First-principles data

We ran harmonic transition-state theory on r2SCAN+rVV10//rev-vdW-DF2 on *CoH(PF3)4 → *Co(PF3)4 + *H on CoSi2(111) (Si-terminated) (remark: the same calculation in rev-vdW-DF2 missed its lab check on barriers; the surface itself rearranges) and found that its log10 of the backward rate constant in s⁻¹ (300 °C, per site at unit coverages) is 9.5. We ran transition-state theory on ωB97M-V//r2SCAN+rVV10 on the reaction Hf(OiPr)4 → Hf(OiPr)3* + OiPr* (Hf(OiPr)4 = tetraisopropoxohafnium) on a-Ta2O5 with an OH site density of 4.7 sites/nm² (at a gas pressure of 10 Pa, in a 1.27 nm² simulation cell) (remark: r2SCAN+rVV10 missed its lab check on sticking probabilities; crowded by its periodic images; one patch of a glass that a learned potential made; the adsorbed molecule has a nearly broken bond; the product can fall back, so it assumes a further step that takes 1 s; the saddle may be that of another motion; the slab has a lower form; with estimated vibrations) and found that its log10 of the net rate per site in s⁻¹, ignoring competing reactions (150 °C) is 1.6, its log10 of the net rate per site in s⁻¹, ignoring competing reactions (250 °C) is 3.3, its log10 of the net rate per site in s⁻¹, ignoring competing reactions (350 °C) is 3.2 and its log10 of the net rate per site in s⁻¹, ignoring competing reactions (450 °C) is 3.0. When a surface S atom (bonded to 3 Zn; level with the surface's top heavy atom; one of 6 alike) of bare zinc-blende ZnS(110) is calculated with HSE06 ΔSCF on r2SCAN+rVV10 geometries (remark: its lab check passed, but had no case like this), the core-level S 2p3/2 binding energy (from the vacuum level, calibrated to one measured line) is 166.85 eV and the core-level S 2p3/2 binding-energy shift (relative to the substrate's own line) is -0.21 eV. We ran CCSD(T)//PBE0-D3(BJ) on the gas-phase reaction Hf(nPr)Cl3 → HfHCl3 + propene (remark: not checked against measurements; the saddle lies below the separated products) and found that its activation enthalpy at 298 K (one step) is 116.9 kJ/mol. We ran LAK on r2SCAN geometries on an O atom (bonded to 2 In and 2 Zn; 3.90 Å from the defect) at an O vacancy (charge 0; the missing O was bonded to 1 In and 3 Zn; nearest metals In at 1.7 Å, Zn at 2.0 Å, Zn at 2.3 Å, Zn at 2.5 Å and Zn at 3.4 Å) in a-In–Ga–Zn–O with cation ratio In:Ga:Zn = 3:1:2 (remark: such values missed their lab check; a learned potential made the glass; it may ionize in a larger cell) and found that its quadrupole coupling C_Q of ¹⁷O is 2.90 MHz. We ran scalar-relativistic r2SCAN on a free pair of neutral sodium and arsenic atoms (collision: head-on, energy: CM frame, electronic state: lowest found) (remark: not checked against measurements) and found that its distance of closest approach (at 1 eV) is 1.992 Å, its distance of closest approach (at 3 eV) is 1.797 Å, its distance of closest approach (at 10 eV) is 1.472 Å, its distance of closest approach (at 30 eV) is 1.159 Å, its distance of closest approach (at 100 eV) is 0.885 Å and its distance of closest approach (at 300 eV) is 0.671 Å. When monoclinic (P21/c) HfO2 with Y on 6.25% of the cation sites, Ti on 3.12% of the cation sites and compensating vacancies on 1.56% of the O sites (stress-free, one quasi-random Hf29Y2TiO63 cell) is calculated with r2SCAN meta-GGA, the mean static permittivity (at fixed strain) is 17.8, the lowest principal static permittivity (at fixed strain) is 15.3, the middle principal static permittivity (at fixed strain) is 18.2 and the highest principal static permittivity (at fixed strain) is 19.8. We ran LC-ωPBE-D3(BJ)/SMD//B3LYP-D4 on the aqueous oxidation of the Si-H bond of Si(OSiH3)3-H (a cluster model of silicon's native oxide) by H2O2 with HF (3 extra explicit H2O, preassociated etchant at 1 mol/L, multistep oxidation) (remark: this method missed its lab check; in ωB97M-V/SMD it lies below a neighboring minimum, so is no barrier from that side) and found that its Gibbs energy of the first transition state relative to the separated reactants (Si-O forms and H transfer, 25 °C) is 75.7 kJ/mol.